Computed values

## 4H-SiC in P63mc, F on C's site next to vanadium (V, which isn't a vacancy) on Si's site, 4H polytype, charge +1, spin 3/2, on the hexagonal site of C and the quasi-cubic site of Si, about C1 symmetry, nucleus: C with 3 Si at 1.85 to 1.86 Å and 1 V at 2.03 Å, 2.03 Å from the atom with the most spin
r2SCAN on HSE06 geometries results
remark: this charge is never the stable one; a state with opposed spins is lower; the ground state is unsure; in a test radical the isotropic part was over 25% off the all-electron value
isotropic ¹³C hyperfine coupling a: -9.63 MHz
axial ¹³C hyperfine coupling b (A∥ = a + 2b): 0.20 MHz